DFT results

compound  symmetry  case  theory  calculated band-gap energy [eV]
MgPbSe$_{2}$  R-3m, #166  P = 1 GPa  r2SCAN  1.0
ZrSe  Fm-3m, #225  cell parameters taken from TbSe  HSE06  0.0